compound	symmetry	case	functional	remark	result	experimental value
In2AlPTe3	Cm	-	DFT-PBEsol	-	ΔH_f -0.29 eV per atom	-
Pb5SSe2Te2	R3m	-	DFT-PBEsol	doubtful	electron effective mass 0.12 mₑ	-
ordered Al0.125Ga0.875N	P3m1	-	DFT (r2SCAN)	-	κ_l,avg (300 K) 136.5 W m-1 K-1; κ_L (⊥ c, 300 K) 135.1 W m-1 K-1; c-axis component of the lattice thermal conductivity tensor at 300 K 139.3 W m-1 K-1; κ_l,avg (300 K, no isotope scattering) 147.5 W m-1 K-1	-
In4PBi2Sb	P-4m2	-	PET-OMAD-S (machine-learned potential)	-	bulk modulus K 41 GPa	-
Ca2RuGaN	P4/mmm	-	DFT (r2SCAN)	-	volumetric mass density 4.718 g/cm³; avg. NN distance r_NN 2.375 Å; lattice parameter along the a axis 4.955 Å; c 3.798 Å; Ru-site bond length averaged over the 2 nearest neighbours 1.899 Å	-
NbVSe5	Pnma	-	DFT-PBEsol	-	ΔH_f -0.27 eV per atom	-
HfO2	P42/nmc	at 5 GPa	M06-SX	-	theoretical smallest direct gap 6.910 eV	HfO2 (phase not stated) at ambient pressure: smallest direct gap 5.9 eV
PbGeSn2S3Se	Pm	-	DFT-PBEsol	-	lowest q = 0 optical phonon frequency ν_opt (minus sign if imaginary) 42.78 cm⁻¹	-
Ta4ZnGeC2	P-6m2	-	hybrid DFT (HSE06)	-	theoretical electronic band gap 0.00 eV	-
Sr3S2Se	P-3m1	-	DFT (LDA)	-	lowest q = 0 optical phonon frequency ν_opt (minus sign if imaginary) 88.93 cm⁻¹	-
CaZnGa3	I-4m2	-	HSE12	-	volume per atom 19.5 Å³/atom	-
SrLaPd2Sb2	P-3m1	-	OFR2	-	electronic density of states near the Fermi level (within about 0.2 eV) 0.335 states/eV per atom	-
YTaGa	P4/nmm	-	DFT (r2SCAN)	-	volumetric mass density 8.628 g/cm³; avg. NN distance r_NN 2.862 Å; lattice parameter along the a axis 4.043 Å; c 7.996 Å; Y-site bond length averaged over the 9 nearest neighbours 3.180 Å	-
HfW2Si6	C222	-	AM05	doubtful: the average over energy may be far from the value at the Fermi level itself, and can even change the other way	electronic density of states near the Fermi level (within about 0.2 eV) 0.275 states/eV per atom	-
RhAsSe	P213	-	DD-r2SCANH+SOC	-	theoretical electronic band gap 1.34 eV	-
MgSbSeSI	C2/m	-	vdW-DF	-	E_mix (ref. MgSbSe2I and MgSbS2I, both C2/m) 1.252 meV per atom	-
Sr3GaO	Pm-3m	-	TM	-	ΔH_f -1.27 eV per atom	-
ordered Ba0.5Sr0.5Au2	P6/mmm	-	SCAN	-	theoretical electronic band gap 0.00 eV	-
GeSiC	P3m1	-3% uniaxial strain along [0001], other dimensions held	hybrid DFT (HSE06)	-	theoretical electronic band gap 0.00 eV	-
Zn2Ge3O8	C2/m	-	DFT (LDA)	doubtful: it includes the strain energy of another functional's geometry	ΔH_f -1.92 eV per atom	-
ScAlCO	P63mc	-	DFT-PBEsol	-	ΔH_f -1.78 eV per atom	-
Ag4Hg2Si2Te5Se3	P1	-	DFT (r2SCAN)	-	electron effective mass 0.16 mₑ	-
SrAlF6	Fm-3m	+3.6% biaxial strain in the (001) plane, other dimensions held	DFT-PBEsol	without LO-TO splitting	ω_max(Γ) 574 cm⁻¹	-
BaCaMg	I4mm	-	DFT (r2SCAN)	-	intrinsic resistivity at 300 K 46.9 uOhm cm	-